Computed values

We ran SG4 on K₃F₂Br [Immm] (+4.5% uniaxial strain along [100]) and found that its cell volume per atom is 26.2 Å^3/atom.
We ran r2SCAN+SOC on A15 V3Au [Pm-3n] (-0.8% biaxial strain in the (110) plane) and found that its electronic density of states near the Fermi level (within about 0.2 eV) is 1.617 states/eV per atom, its E_strain is 1.740 meV atom⁻¹ and its mean biaxial stress (tension positive) is -2.530 GPa.
In experiments on unstrained CdS (P63mc), the static permittivity is 9.4 (low frequency). When cubic CdS [F4̄3m] (+2.4% uniaxial strain along [111]) is calculated with LDA (remark: doubtful), the static εr is 9.9.
We ran PET-OMat-S (machine-learned potential) on Ga₂AlPSb₂ [P3m1] and found that its GH is 30.22 GPa, its VRH Young's modulus is 75.87 GPa, its C11 is 95.10 GPa, its C12 is 31.94 GPa, its C13 is 24.96 GPa and its C33 is 111.6 GPa.
We ran LDA on CuInSiSe4 [I-4] and found that its electron effective mass is 0.14 m0.
When Hf₃TaN₃ [R3m] is calculated with SevenNet-0 (machine-learned potential), the cell volume per atom is 13.1 Å^3/atom.
When CsBrF₂ [Pnnm] (+1.5% biaxial strain in the (010) plane) is calculated with PBEsol, the E_strain is 0.581 meV atom⁻¹ and the mean biaxial stress (tension positive) is 0.224 GPa.
We ran PET-OMAD-S (machine-learned potential) on tetragonal SnTiO₃ and found that its cell volume per atom is 12.8 Å^3/atom.
We ran AM05 on InBiTe2 [R-3m] (remark: doubtful: it includes the strain energy of another functional's geometry) and found that its formation energy is -0.23 eV/atom.
We ran HSE06 on BeAgAuGeS4 [I-4] and found that its formation energy is -0.40 eV/atom.
When AgBS₂ [C2/c] (-3% biaxial strain in the (001) plane) is calculated with rVV10, the lowest zone-center optical phonon frequency (negative if imaginary) is 46.88 1/cm.
When Ag₂SiTeO₆ [R3] is calculated with r2SCAN (remark: without LO-TO splitting), the highest-frequency Γ mode without LO–TO splitting is 729 1/cm.